{"formula": "CoAu7", "sg": "I4/mmm", "xc": "GGA-PBEsol", "remark": "not the ground state", "volumetric mass density [g cm⁻³]": 18.32, "average nearest-neighbor distance [Å]": 2.800, "lattice constant a [Å]": 4.046, "c-axis length [Å]": 15.92, "⟨d_NN⟩ (Au site, 12-fold coordination) [Å]": 2.852}
{"formula": "Ba2TaPbO6", "sg": "P4/mmm", "xc": "GGA-PBEsol", "elastic stiffness c33 [GPa]": 218.2, "elastic stiffness c44 [GPa]": 46.57, "Hill-averaged Poisson ratio": 0.279, "longitudinal wave velocity of the polycrystalline aggregate [km s⁻¹]": 5.128, "S-wave velocity of the polycrystalline material [km s⁻¹]": 2.840, "Debye temperature from elastic constants [K]": 380.0}
{"formula": "Cd2 Pt1 S1 Se2", "sg": "P-3m1, No. 164", "xc": "r²SCAN", "optical reflectivity at a wavelength of 589 nm [%]": 32.26, "real part of the complex refractive index at 589 nm": 2.946, "imaginary part of the refractive index at 589 nm": 1.351, "real part of the complex refractive index at 193 nm": 1.443, "imaginary part of the refractive index at 193 nm": 1.816}
{"formula": "Al2 Ta2 Ti1", "sg": "P4/mbm, No. 127", "case": "cell parameters taken from TiMo2Al2", "xc": "HSE12", "calculated bandgap [eV]": 0.00}
{"formula": "ordered SnSe0.5Te0.5", "case": "2D slab", "xc": "HSE", "calculated E_g (direct) [eV]": 0.906}
{"formula": "TaNbN2", "sg": "Imm2", "case": "-2% biaxial strain in the (001) plane", "xc": "SCAN", "hole eff. mass (directional harmonic avg.) [m_e]": 0.752}
{"formula": "Na2MgSiS4", "sg": "I-42m", "xc": "HSE", "calculated bandgap [eV]": 4.22}
{"formula": "ordered Cd0.4Hg0.6Te", "sg": "I-4m2, No. 119", "xc": "PET-OMat-S+D3(BJ) (machine-learned potential)", "elastic stiffness c44 [GPa]": 18.03, "Hill-averaged Poisson ratio": 0.364, "longitudinal wave velocity of the polycrystalline aggregate [km s⁻¹]": 2.813, "S-wave velocity of the polycrystalline material [km s⁻¹]": 1.302, "Debye temperature from elastic constants [K]": 133.5}
{"formula": "scheelite SrWO4", "sg": "I4_1/a, No. 88", "case": "biaxially strained by -2.4% in the (110) plane", "xc": "r²SCAN", "average volume per atom [Å³/atom]": 14.3}
{"formula": "Hf1 O4 Si1", "sg": "Cmmm, No. 65", "xc": "r²SCAN", "Debye temperature from elastic constants [K]": 680.7}
{"formula": "C32H34N2O2Te2", "sg": "P-1, No. 2", "xc": "HSE06+D3(BJ)", "remark": "doubtful: it includes the strain energy of another functional's geometry", "ΔE_f [eV atom⁻¹]": -0.09}
{"formula": "Hf2 S6 V1", "sg": "R-3, No. 148", "case": "at a pressure of 1 GPa", "xc": "rMGGAC", "net magnetization [Bohr magnetons per atom]": 0.11}
{"formula": "Li1 Mn1 Ru2", "sg": "R-3m, No. 166", "case": "at a pressure of 6 GPa", "xc": "GGA-PBEsol", "electronic DOS in a window of about ±0.4 eV centered on the Fermi energy [states/eV per atom]": 1.000, "maximum local spin moment [μB]": 1.304}
{"formula": "As2 B7 In1 P6", "sg": "P3m1, No. 156", "case": "biaxially strained by -1.6% in the (0001) plane", "xc": "r2SCAN+D3(BJ)", "strain perpendicular to the (0001) plane [%]": 0.238}
{"formula": "Sr1 Te3", "sg": "P-42_1m, No. 113", "xc": "r²SCAN", "average volume per atom [Å³/atom]": 33.7}
{"formula": "Cu5 Rh1", "sg": "P2/m, No. 10", "xc": "GGA-PBEsol", "calculated bandgap [eV]": 0.00}